Computed values

crystal, symmetry, system, theory, result
Ba2HfZrS6, Fm-3m, -, r2SCAN+rVV10, E(VB) − E(VB−1) 0.00 eV
Ca5Rh, Pnma, -, r²SCAN, heat of formation -0.21 eV per atom
SmHoY2N4, P2/m, -, r2SCAN shifted to the HSE06 gap, static index of refraction (electronic only) 3.06; ε_inf 9.38; refractive index n (λ = 589 nm) 2.91; birefringence Δn at long wavelengths 0.006; Δn(589 nm) 0.021; direct absorption onset at α = 1 μm⁻¹ 1.17 eV
Zr2NbRu3, Cmmm, 99Ru Mössbauer effect, r²SCAN, mean isomer shift δ with respect to metallic ruthenium -0.03 mm/s
CaCu2Ga2, I4/mmm, -, r²SCAN, interband ε_2 at 3 eV 5.8; interband ε_2 at 5 eV 7.2
Mg2Al, Cmcm, -, r²SCAN, mean Bader effective charge Q_B of Al -1.57 e
C10H14ClMnN5O5, P-1, -, r2SCAN+rVV10, magnitude of e²qQ/h at the Cl site 8.35 MHz; maximum chlorine nuclear quadrupole resonance (NQR) frequency 4.25 MHz
YAlS3, R-3, -, r²SCAN, 15 component of the elastic stiffness tensor in Voigt notation 16.0 GPa